ferroelectric o-phase (Pca21) Hf0.5Zr0.5O2 (001) layer between two grounded Pd (111) contacts, film thickness 8 cation planes, chemically ordered alloy, face-centered cubic palladium strained in-plane to match the film, atomically sharp interfaces, single-domain state, P measured from cubic fluorite | spin-polarized r²SCAN+rVV10 on geometries relaxed without spin (remark: the same calculation in r2SCAN+rVV10 missed its lab check; the electrode is strained by up to 5.4%; includes any change in the interface's bonding) | n-type Schottky barrier for P away from the electrode relative to P toward it -0.34 eV
AuAl (P21/m), stoichiometric composition, β = 92° | PBEsol + transition-state theory with r²SCAN vibrations (remark: the same calculation in r2SCAN missed its lab check on diffusion in compounds; a lower path may exist) | Arrhenius activation energy at 300 °C of the net-transport (not tracer) diffusivity of Au (across (100)) 2.24 eV | log10 of the net-transport (not tracer) diffusivity of Au in cm²/s at 100 °C (across (100)) -31.0 | log10 of the net-transport (not tracer) diffusivity of Au in cm²/s at 300 °C (across (100)) -20.5 | log10 of the net-transport (not tracer) diffusivity of Au in cm²/s at 400 °C (across (100)) -17.5
gas-phase dissociative ionization e⁻ + TaCl(OMe) → TaCl⁺ + OCH3 + 2 e⁻ | ωB97M-V//ωB97X-D3(BJ) (remark: not checked against measurements; a ground state's spin is unsure; spin-contaminated) | reaction threshold energy from thermochemistry at 0 K 12.97 eV
ZrCd (P4/nmm), structure optimized with r2SCAN | r²SCAN with spin–orbit coupling + Boltzmann transport with a constant mean free path (remark: the same calculation in r2SCAN missed its lab check) | effective carrier density derived from the magnitude of the averaged Hall coefficient at 295 K 2.38 ×10²² cm⁻³ | Hall mobility at 295 K normalized to a 1 nm mean free path 1.97 cm2/V·s